DFT results

Fe3Ni3Pt2 (Pmmm, no. 47); DFT (r2SCAN); elastic constant (C44) 123 GPa; elastic constant (C55) 125 GPa; elastic constant (C66) 144 GPa
K2AgAs (Cmcm, no. 63); r2SCAN+rVV10; energy of formation -0.49 eV per atom
YHgTe2 (P-1, no. 2); r2SCAN+rVV10; theoretical band gap 0.56 eV
KCuNpS3 (Cmcm); DFT (r2SCAN); mean Bader charge (K) 0.84 e; mean Bader charge (Cu) 0.46 e; mean Bader charge (Np) 1.99 e; mean Bader charge (S) -1.10 e
Cr2Pd9In (P4/mmm, no. 123); DFT (r2SCAN); states at the Fermi level per eV per atom of its element (Cr 3d) 1.47; states at the Fermi level per eV per atom of its element (Pd 4d) 0.94; states at the Fermi level per eV per atom of its element (In 5s) 0.12; states at the Fermi level per eV per atom of its element (In 5p) 0.16
ordered ScTe0.5Se0.5 (R-3m, no. 166); DFT (r2SCAN); permittivity at 633 nm (ε1) -3.0; permittivity at 633 nm (ε2) 7.0
Cs2Ni3Te4 (Fmmm, no. 69); r2SCAN+rVV10; electron mass (along a) 0.57 m_e; electron mass (along c) 1.3 m_e; electron mass (along b) 1.3 m_e
TlSbF4 (P2_1/c, no. 14); DFT (r2SCAN); mean electron mass 1.10 electron masses
LaEuPd4Si4 (P4/mmm); DFT (r2SCAN); electrons per atom (filled shells, La 5d) 2.2; band centre from the Fermi level (filled shells, La 5d) -2.60 eV; electrons per atom (filled shells, La 4f) 0.2; band centre from the Fermi level (filled shells, La 4f) -2.31 eV; electrons per atom (filled shells, Eu 5d) 1.8; band centre from the Fermi level (filled shells, Eu 5d) -3.21 eV
K4V2O3(SO4)4 (P-1, no. 2); DFT (r2SCAN); bulk over shear modulus 2.22; longitudinal sound speed 3.75 km/s; transverse sound speed 1.99 km/s; mean sound speed 2.22 km/s; Debye temperature 267 K; minimum lattice thermal conductivity 0.70 W/(m K)
La3Sn2 (P4/mbm, no. 127); DFT (r2SCAN); energy of formation -0.84 eV per atom
NaY2PaS6 (R3, no. 146); r2SCAN+rVV10; mean Bader basin volume (Na) 9.5 Å³; mean Bader basin volume (Y) 14.8 Å³; mean Bader basin volume (Pa) 18.8 Å³; mean Bader basin volume (S) 32.6 Å³
Ba6Sn2NS (Fm-3m, no. 225); r2SCAN+rVV10; colour CIELAB (L*) 67; colour CIELAB (a*) -2; colour CIELAB (b*) -5; colour CIELAB (C*) 6
C13H23N3O3 (P1, no. 1); r2SCAN + SOC; valence spin splitting 2 meV; conduction spin splitting 0.00 meV
CaAgF3 (Pnma); DFT (r2SCAN); electrons per atom (filled shells, Ag 4d) 10; band centre from the valence band top (filled shells, Ag 4d) -0.72 eV; electrons per atom (filled shells, F 2p) 5.8; band centre from the valence band top (filled shells, F 2p) -3.36 eV
SrPd3Ga9 (C2/m, no. 12); DFT (r2SCAN); mean Bader basin volume (Sr) 17.6 Å³; mean Bader basin volume (Pd) 18.6 Å³; mean Bader basin volume (Ga) 16.6 Å³
Ba2BiTaS6 (C2/m, no. 12); r2SCAN+rVV10; electron mass (at 13° from the normal to the bc plane) 0.12 m_e; electron mass (along b) 0.41 m_e; electron mass (at 13° from c) 0.58 m_e
CaNi2RhGa4 (R-3m, no. 166); DFT (r2SCAN); electrons per atom (filled shells, Ga 4p) 2.4; band centre from the Fermi level (filled shells, Ga 4p) -3.45 eV
Tl2PdF6 (P-3m1, no. 164); r2SCAN + SOC; valence spin splitting 0.00 meV; valence spin splitting coefficient α 0.00 eV Å; conduction spin splitting 0.00 meV; conduction spin splitting coefficient α 0.00 eV Å
Na8Sb2Po (Immm); r2SCAN shifted to the HSE06 gap + SOC; theoretical onset above band gap 0.19 eV; onset of direct absorption at 10 per μm 2.22 eV; direct absorption at 589 nm 9.2 per μm; efficiency of an ideal solar cell 0.5 μm thick by direct absorption 20.6 %
K3Ac2BiSe6 (C2/m, no. 12); r2SCAN + SOC; valence spin splitting 0.00 meV; valence spin splitting coefficient α 0.00 eV Å; conduction spin splitting 0.00 meV; conduction spin splitting coefficient α 0.00 eV Å
Sc3InO (Imma, no. 74); DFT (r2SCAN) (remark: metallic, and in good metals electrons carry most of the heat); bulk over shear modulus 1.53; longitudinal sound speed 6.08 km/s; transverse sound speed 3.59 km/s; mean sound speed 3.98 km/s; Debye temperature 453 K; minimum lattice thermal conductivity 1.1 W/(m K)
Ca2MnIr2 (Immm); DFT (r2SCAN); site moments (Ir) 0.19 μB
NiPt2 (I4_1/amd, no. 141); DFT (r2SCAN); energy of formation -0.08 eV per atom